DFT results

## amorphous InGaZnO4, O atom (bonded to 2 Ga and 2 Zn; 2.69 Å from the defect) at interstitial H (charge -1; as H on metal; nearest metals Ga at 1.6 Å, In at 2.5 Å, In at 2.8 Å, In at 3.1 Å and Ga at 3.2 Å)
r²SCAN results
remark: not checked against measurements; a learned potential made the glass; usually not the lowest form at this charge; without the cell's charged background, about 0.2 eV higher per unit of positive charge; with the core hole its sign may differ
initial-state O 1s core-level binding energy shift relative to the O average in the defect-free film: -0.39 eV
O 1s binding energy shift without final-state effects, relative to the same atom in the absence of the defect: -0.23 eV

## amorphous indium gallium zinc oxide with an atomic ratio of In:Ga:Zn = 2:1:1, O atom (bonded to 2 In, 1 Ga and 1 Zn; 3.89 Å from the defect) at interstitial H (charge +1; as a hydroxyl; nearest metals Ga at 2.4 Å, In at 2.5 Å, Zn at 2.6 Å, In at 2.6 Å and Zn at 3.0 Å)
r²SCAN results
remark: not checked against measurements; a learned potential made the glass; without the cell's charged background, about 0.2 eV higher per unit of positive charge; with the core hole its sign may differ
initial-state O 1s core-level binding energy shift relative to the O average in the defect-free film: -0.11 eV
O 1s binding energy shift without final-state effects, relative to the same atom in the absence of the defect: 0.06 eV